First-principles data

| formula | space group | system | functional | result | experiment |
|---|---|---|---|---|---|
| Ba2Si(BF4)2F6 | P1, No. 1 | gap: HSE06, wavelength: 258, thickness: 500 | an independent-particle absorption spectrum (r2SCAN, shifted to HSE06's gap) | theoretical absorption onset relative to the band gap 0.64 eV; index of refraction n for 258 nm light 1.46; Δn(258 nm) 0.012 | - |
| manganese orthosilicate | Fddd, No. 70 | gap: HSE06, wavelength: 589, thickness: 500 | an independent-particle absorption spectrum (r2SCAN, shifted to HSE06's gap) | theoretical absorption onset relative to the band gap 0.63 eV; index of refraction n for 589 nm light 1.88; Δn(589 nm) 0.029 | Mn2SiO4 (tephroite, Pnma): refractive index = 1.786 (at 589 nm), size of the birefringence = 0.047 (at 589 nm) |